H segregated at the Σ9 (114)[1-10] symmetric tilt grain boundary in fcc Ir (A = 1.25 nm² per solute) was studied in GGA-PBEsol (remark: only its sign in r2SCAN was checked against measurements; the parted cell's thin grains changed as it relaxed), where its Rice-Wang embrittlement energy per solute atom, signed negative for embrittlers and positive for cohesion enhancers, solute at its lowest-energy site on either fracture surface equals -0.88 eV.
Within GGA-PBEsol, fcc Al Σ3(111)[1-10] symmetrical tilt grain boundary with Ti solute (A = 0.83 nm² per solute) (remark: only its sign in r2SCAN was checked against measurements; may depend on the cell's size) is found to have a Rice-Wang embrittlement energy per solute atom, signed negative for embrittlers and positive for cohesion enhancers, solute at its lowest-energy site on either fracture surface of 0.18 eV.
boron at the coincidence-lattice interface of molybdenum (110) with the nitrogen-terminated (0001) face of WC-type TaN (area per solute 1.05 nm², supercell with 15:14 surface cells, rotation angle 0.4°, in-plane strains in TaN of 1.4% and -0.7%) was studied in RPBE (remark: the same calculation in r2SCAN missed its lab check; an idealized interface, with no sites tried inside the TaN; the fracture surfaces are metastable), where its change in Griffith work of interfacial separation per solute atom (Rice-Wang, negative if embrittling), solute on the molybdenum fracture surface equals -0.61 eV.
Fe-doped Σ5 (310)[001] symmetric tilt grain boundary of bcc Mo (A = 0.78 nm² per solute) was studied in r²SCAN (remark: only its sign was checked against measurements), where its Rice-Wang embrittlement energy per solute atom, signed negative for embrittlers and positive for cohesion enhancers, solute at its lowest-energy site on either fracture surface equals -0.62 eV and its change in work of separation per area, solute in the most favourable surface site on either side of the fracture equals -0.13 J m-2.
Within r²SCAN, oxygen at the coincidence-lattice interface of copper (111) with the nitrogen-terminated (0001) face of WC-type TaN (area per solute 0.66 nm², supercell with 4:3 surface cells, rotation angle 30°, in-plane strains in TaN of -0.6% and -0.6%) (remark: this method missed its lab check; an idealized interface, with no sites tried inside the TaN; the fracture surfaces are metastable; the host has moments that may be an artifact) is found to have a change in Griffith work of interfacial separation per solute atom (Rice-Wang, negative if embrittling), solute on the copper fracture surface of -1.62 eV and a change in work of separation per unit area (solute on the Cu fracture surface) of -0.39 J m-2.
O in an interstitial site at the commensurate RuAl(110)/3C-SiC(111) interface with Si termination on the SiC side (area per solute 1.64 nm², supercell with 13:20 surface cells, rotation angle 16.1°, in-plane strains in SiC of 0.8% and -1.3%) was studied in RPBE (remark: the same calculation in r2SCAN missed its lab check; an idealized interface, with no sites tried inside the SiC), where its ΔW_sep per solute atom (Rice-Wang), solute on the RuAl fracture surface, negative for embrittlement equals 0.01 eV.
Within GGA-PBEsol, S substituting for Ni at the (111) twin boundary in MnP-type NiSi (one solute atom per 1.14 nm²) (remark: not checked against measurements; the cut leaves faces that lie above the crystal's plain ones) is found to have a Rice-Wang embrittlement energy per solute atom, signed negative for embrittlers and positive for cohesion enhancers, solute at its lowest-energy site on either fracture surface of -3.03 eV.
boron atom occupying an interstitial hole at the Σ3 (111)[1-10] symmetric tilt CSL boundary in CsCl-structure RuAl (A = 0.62 nm² per solute) was studied in r²SCAN (remark: not checked against measurements; the fracture surfaces are metastable; the host has moments that may be an artifact), where its Rice-Wang embrittlement energy per solute atom, signed negative for embrittlers and positive for cohesion enhancers, solute at its lowest-energy site on either fracture surface equals -1.86 eV, its change in work of separation per area, solute in the most favourable surface site on either side of the fracture equals -0.48 J m-2 and its surface segregation energy from an interstitial site in bulk RuAl, solute at its most stable site on either fracture surface (negative if bound) equals -2.00 eV.
Within GGA-PBEsol, Cl on an Al site at the Σ3 (112)[1-10] symmetric tilt grain boundary of L1_2-ordered Al3Sc (A = 1.64 nm² per solute) (remark: not checked against measurements; the cut leaves faces that lie above the crystal's plain ones) is found to have a Rice-Wang embrittlement energy per solute atom, signed negative for embrittlers and positive for cohesion enhancers, solute at its lowest-energy site on either fracture surface of -2.89 eV.
Within r²SCAN, S in place of Sc at the Al3Sc(111) / TaN(0001) (WC-type, Ta-terminated) coincidence interface (area per solute 0.87 nm², supercell with 1:4 surface cells, rotation angle 0°, in-plane strains in TaN of -1.6% and -1.6%) (remark: this method missed its lab check; an idealized interface, with no sites tried inside the TaN; the host has moments that may be an artifact; the conductor would break within itself first) is found to have a ΔW_sep per solute atom (Rice-Wang), solute on the TaN fracture surface, negative for embrittlement of -2.56 eV and a ΔW_sep/A, solute on the TaN fracture surface of -0.47 J m-2.
Si at the Rh/TiN coincidence phase boundary with (111) planes facing each other and N-terminated TiN (area per solute 1.00 nm², supercell with 16:13 surface cells, rotation angle 13.9°, in-plane strains in TiN of -0.4% and -0.4%) was studied in GGA-PBEsol (remark: the same calculation in r2SCAN missed its lab check; an idealized interface, with no sites tried inside the TiN), where its ΔW_sep per solute atom (Rice-Wang), solute on the TiN fracture surface, negative for embrittlement equals -0.56 eV.
Within GGA-PBEsol, Co at the Ru(0001)/TiN(111) coincidence interface with Ti-terminated TiN (area per solute 1.01 nm², supercell with 16:13 surface cells, rotation angle 13.9°, in-plane strains in TiN of 0.3% and 0.3%) (remark: the same calculation in r2SCAN missed its lab check; an idealized interface, with no sites tried inside the TiN; the conductor would break within itself first) is found to have a ΔW_sep per solute atom (Rice-Wang), solute on the TiN fracture surface, negative for embrittlement of 0.85 eV.
hydrogen atom occupying an interstitial hole at the Σ3 (112)[1-10] symmetric tilt CSL boundary in CsCl-structure IrAl (A = 0.88 nm² per solute) was studied in GGA-PBEsol (remark: not checked against measurements), where its Rice-Wang embrittlement energy per solute atom, signed negative for embrittlers and positive for cohesion enhancers, solute at its lowest-energy site on either fracture surface equals -1.27 eV.
Within RPBE, zinc at the Σ5 (310)[001] symmetric tilt grain boundary in fcc copper (A = 0.81 nm² per solute) (remark: only its sign in r2SCAN was checked against measurements) is found to have a Rice-Wang embrittlement energy per solute atom, signed negative for embrittlers and positive for cohesion enhancers, solute at its lowest-energy site on either fracture surface of -0.12 eV.
Cl at the coincidence interface of Mo(110) with Ru(0001) (one solute atom per 1.05 nm², matched at 15:16 surface cells, rotated by 24.7°, Ru strained by 3% and 0.9%) was studied in r²SCAN (remark: this method missed its lab check; an idealized interface, with no sites tried inside the Ru), where its change in Griffith work of interfacial separation per solute atom (Rice-Wang, negative if embrittling), solute on the molybdenum fracture surface equals -4.92 eV and its change in work of separation per unit area (solute on the Mo fracture surface) equals -0.75 J m-2.
Within r²SCAN, nickel at the coincidence-lattice interface of molybdenum (110) with the oxygen-terminated (0001) face of α-quartz SiO2 (area per solute 1.19 nm², supercell with 17:6 surface cells, rotation angle 4.7°, in-plane strains in SiO2 of -0.9% and -4.3%) (remark: this method missed its lab check; an idealized interface, with no sites tried inside the SiO2; the partner has distorted; the conductor would break within itself first; the fracture surfaces are metastable; the bare oxygen-rich face may have a lower form) is found to have a change in Griffith work of interfacial separation per solute atom (Rice-Wang, negative if embrittling), solute on the molybdenum fracture surface of -0.91 eV and a change in work of separation per unit area (solute on the Mo fracture surface) of -0.12 J m-2.
Within RPBE, Sn at the Cu/TiN coincidence phase boundary with (111) planes facing each other and Ti-terminated TiN (area per solute 0.66 nm², supercell with 4:3 surface cells, rotation angle 30°, in-plane strains in TiN of -2.4% and -2.4%) (remark: the same calculation in r2SCAN missed its lab check; an idealized interface, with no sites tried inside the TiN; the conductor would break within itself first) is found to have a change in Griffith work of interfacial separation per solute atom (Rice-Wang, negative if embrittling), solute on the copper fracture surface of -0.78 eV.
H at the Mo(110)/Si-terminated 3C-SiC(111) coincidence interface (area per solute 0.84 nm², supercell with 6:5 surface cells, rotation angle 19.5°, in-plane strains in SiC of 2.3% and 0.2%) was studied in GGA-PBEsol (remark: the same calculation in r2SCAN missed its lab check; an idealized interface, with no sites tried inside the SiC), where its change in Griffith work of interfacial separation per solute atom (Rice-Wang, negative if embrittling), solute on the molybdenum fracture surface equals -0.60 eV.
sulfur at the coincidence-lattice interface of rhodium (111) with the oxygen-terminated (0001) face of α-quartz SiO2 (area per solute 0.81 nm², supercell with 13:4 surface cells, rotation angle 13.9°, in-plane strains in SiO2 of -1.5% and -1.5%) was studied in RPBE (remark: the same calculation in r2SCAN missed its lab check; an idealized interface, with no sites tried inside the SiO2; the fracture surfaces are metastable; the bare oxygen-rich face may have a lower form), where its change in Griffith work of interfacial separation per solute atom (Rice-Wang, negative if embrittling), solute on the rhodium fracture surface equals -2.71 eV.
Within GGA-PBEsol, Al on the Si site at the (011) twin boundary in C54 TiSi2 (solute coverage of one atom per 1.13 nm², a < b < c setting) (remark: not checked against measurements; the fracture surfaces are metastable) is found to have a Rice-Wang embrittlement energy per solute atom, signed negative for embrittlers and positive for cohesion enhancers, solute at its lowest-energy site on either fracture surface of -0.37 eV.
Within RPBE, Co at the (11-23)[1-100] symmetric tilt grain boundary in hcp Ru (one solute atom per 0.83 nm²) (remark: only its sign in r2SCAN was checked against measurements) is found to have a Rice-Wang embrittlement energy per solute atom, signed negative for embrittlers and positive for cohesion enhancers, solute at its lowest-energy site on either fracture surface of -0.33 eV.
Within RPBE, S substituting for Cu at the coincidence interface of Al-terminated θ-CuAl2(001) with Ti(0001) (one solute atom per 1.08 nm², matched at 3:15 surface cells, rotated by 15°, Ti strained by 0.1% and -3.6%) (remark: the same calculation in r2SCAN missed its lab check; an idealized interface, with no sites tried inside the Ti; the partner has distorted; the interface was relaxed in a higher electronic state; the conductor would break within itself first) is found to have a ΔW_sep per solute atom (Rice-Wang), solute on the CuAl2 fracture surface, negative for embrittlement of -0.13 eV.
Within r²SCAN, Cl replacing Si at the (103)[010] STGB in C11b MoSi2 (A = 0.99 nm² per solute) (remark: not checked against measurements) is found to have a Rice-Wang embrittlement energy per solute atom, signed negative for embrittlers and positive for cohesion enhancers, solute at its lowest-energy site on either fracture surface of -4.29 eV, a change in work of separation per area, solute in the most favourable surface site on either side of the fracture of -0.69 J m-2 and a free surface segregation energy E_seg (bulk MoSi2 substitutional reference, solute in its lowest-energy site on either fracture surface, exothermic negative) of -5.71 eV.
Within RPBE, Co substituting for Ru at the metastable form of the coincidence interface of RuAl(110) with O-terminated α-quartz SiO2(0001) (area per solute 1.26 nm², supercell with 10:6 surface cells, rotation angle 0°, in-plane strains in SiO2 of 1.1% and -1%) (remark: the same calculation in r2SCAN missed its lab check; an idealized interface, with no sites tried inside the SiO2; the partner has distorted; the clean interface may be only metastable; the host has moments that may be an artifact; the interface was relaxed in a higher electronic state; the conductor would break within itself first; the fracture surfaces are metastable; the bare oxygen-rich face may have a lower form) is found to have a ΔW_sep per solute atom (Rice-Wang), solute on the RuAl fracture surface, negative for embrittlement of 0.29 eV.